{"compound": "PbS", "space_group": "R3m", "experiment": "PbS (Fm-3m): cohesive energy 137 kcal/mol, or 2.97 eV per atom; PbS (phase not stated): density 7500 kg/m³ (cubic)", "method": "r2SCAN", "D_calc [g cm⁻³]": 4.76, "signed distance to the hull of all other phases (positive above) [meV per atom]": 125, "atomization energy per atom [eV/atom]": 3.43}
{"compound": "CaAgAl", "space_group": "Pnma", "method": "r2SCAN", "net magnetic moment μ [Bohr magnetons per atom]": 0.0}
{"compound": "HoAl4", "space_group": "Imma", "method": "PBE", "E_form [eV/atom]": -0.3}
{"compound": "LiMn2N3", "space_group": "Cmc21", "method": "r2SCAN", "calculated band gap [eV]": 0.0}